Computed values

When substitutional Au on the Hf site (Au_Hf) in monoclinic HfO2 [P21/c] (charge -2, spin 1/2, about C1 symmetry, nucleus: Hf with 7 O at 2.05 to 2.29 Å, 3.04 Å from the atom with the most spin) is calculated with DD-PBE0 on HSE06 geometries, the N↑ − N↓ in the atom's Voronoi cell is -0.001 electrons.

We ran rev-vdW-DF2//r2SCAN+rVV10 on HfCl4 adsorbed on a full inhibitor layer of 3-hexyne (bound by hexyne → C6H9* + ½ H2; 3.0 per nm²) on clean (111) surface of platinum (surface cell area 1.67 nm²) (remark: not checked against measurements) and found that its molecular E_ads, negative for exothermic adsorption is -0.44 eV.

When a pair made of a Zn-on-Ga antisite defect and a Ga-on-Zn antisite defect (Zn_Ga–Ga_Zn) in InGaZnO4 [P2/m] (Ga and Zn ordered in rows, charge +1, spin 1/2, about C1 symmetry, nucleus: Ga with 4 O at 1.86 to 1.90 Å, part of the defect, 4.17 Å from the atom with the most spin) is calculated with DD-PBE0 on HSE06 geometries, the e²qQ/h for ⁶⁹Ga is 11.5 MHz and the N↑ − N↓ in the atom's Voronoi cell is 0.000 electrons.

When an F atom (bonded to Ga of the surface) of reacted HF (split into F (on Ga) and H (on N)) on bare GaN(10-10) surface (at a coverage of 1.01/nm²) is calculated with HSE06 ΔSCF on r2SCAN+rVV10 geometries (remark: its lab check passed, but had no case like this; other products may be lower), the binding energy Eb of the fluorine 1s level with respect to the vacuum level of the surface without adsorbates (calibrated to one measured line) is 688.57 eV.

When the reaction Cl* + H* → HCl(g) (recombinative desorption) at the two atoms of one dimer (Si-Cl and Si-H) on Si(001)-(2×1) with spectator H adatoms and a single P atom buried directly below the reaction site (2.36 nm² supercell) is calculated with transition-state theory on RPBE//r2SCAN+rVV10 (remark: r2SCAN+rVV10 missed its lab check on barriers), the log10(k/s⁻¹) at 400 °C is 0.6, the log10(k/s⁻¹) at 600 °C is 3.6, the log10(k/s⁻¹) at 800 °C is 5.6 and the log10(k/s⁻¹) at 1000 °C is 6.9.

When the second transition state in the aqueous cleavage of the Ge-Si bond of Ge(OSiH3)2(SiH3)-SiH3 (a cluster model of SiGe under its native oxide) by water (3 further explicit waters, in pure water, direct path with no adduct; at this point: 2 H transfers) is calculated with B3LYP-D4/C-PCM, the Ge(central)–Si(leaving) bond length is 4.192 Å and the magnitude of the imaginary wavenumber is 811 cm-1.

We ran HSE06 ΔSCF on r2SCAN geometries on a Zn atom (neighbours O at 1.92, 1.94, 2.00 and 2.05 Å; nearest metal Zn at 2.90 Å) in amorphous In-Ga-Zn oxide (In:Ga:Zn = 1:1:2) (defect-free, quenched sample 6) (remark: not checked against measurements; a learned potential made the glass) and found that its Zn 2p XPS binding energy shift vs. the mean over Zn atoms in the defect-free film is 0.11 eV.

We ran rev-vdW-DF2//r2SCAN+rVV10 on the reaction Zr(hfac)* + F* + Hhfac(g) → Zr(hfac)2* + HF(g) at a top Zr atom (originally bonded to 6 F) on amorphous ZrF4 (1.39 nm² supercell) (remark: not checked against measurements; crowded by its periodic images; one site of one small amorphous model) and found that its reaction energy of the ligand's uptake is -0.18 eV.